First-principles data

* sodium nickel dioxide (NaNiO2) [P21/c, monoclinic]: r²SCAN net magnetic moment 0.2 μB/atom
* Co5Ni [P4/mmm, tetragonal]: PBEsol net magnetic moment 1.5 μB/atom
* Fe3Pt2Pd [P4/mmm]: r²SCAN net magnetic moment 1.8 μB/atom
* Fe3CoMn2 [P4/mmm, tetragonal]: PBEsol+SOC (remark: doubtful) net magnetic moment 0.5 μB/atom